rev-vdW-DF2 gives SiH₂I adsorbed on Ni-terminated δ-Ni₂Si(100) (axes b < a < c) precovered with 5.7 CO per nm² (1.05 nm² cell) (remark: the layer rearranges into a higher form than its reference, and a lower one may exist) a Bader charge on the adsorbate (net) of 0.19 e, an adsorption-induced work function shift Δφ of -0.19 eV and a wavenumber of the stiffest harmonic adsorbate mode of 2156 1/cm. HSE06 predicts that a Sr substitutional on Ga (SrGa) in GaN (charge 0, spin 1/2, about Cs symmetry, nucleus: Ga with 4 N at 1.93 to 1.95 Å, 3.29 Å from the atom with the most spin) has a ⁶⁹Ga quadrupolar coupling constant CQ of -4.45 MHz, an asymmetry parameter η of 0.62, a Voronoi spin population of the atom of -0.002 electrons and a p-projected spin magnetization within the atom's PAW sphere of -0.001 electrons. ωB97M-V/SMD//B3LYP-D4 predicts that Mo–O bond cleavage in MoO₂(OH)-OMoO₂OH (MoO₃ cluster model) by HO₂⁻ in aqueous solution with the anion's O–O bond left intact (3 further explicit waters, etchant at 1 mol/L, a path on which the metal first binds the new group) (remark: this method missed its lab check; includes the metal's uptake of water; the metal may hold too few waters; forms with a further bridge, which can be much lower, were left out) has a relative electronic energy of the pre-reactive complex (separated reactants set to zero) of -163.9 kJ mol⁻¹, an electronic energy of INT1 (scissile bond intact, new group other than water bound to the metal) relative to the isolated reactants of -166.1 kJ mol⁻¹, a ΔE_elec of the H-transfer transition state TS2 vs. separated reactants of -139.8 kJ mol⁻¹, a relative electronic energy of intermediate 2 with the bond uncleaved and a new ligand other than water at the metal center (separated reactants = 0) of -180.8 kJ mol⁻¹ and a third-step (Mo–O bond scission) transition-state electronic energy relative to the reactants at infinite separation of -130.6 kJ mol⁻¹. RPBE//rev-vdW-DF2 predicts that the reaction Rh(EtCp)(chd)* → Rh(cyclo[C(CHCH3)CHCHCHCH])(chd)* + H* on Rh(111) precovered with 5.7 NH per nm² (1.57 nm² cell, chd: 1,3-cyclohexadiene) (remark: the barrier may be too high, as the path starts above the reactants' lowest state; the reactant is unbound in this method, so this means little) has a forward barrier Ea,fwd, referenced to the adsorbed reactant of 2.19 eV.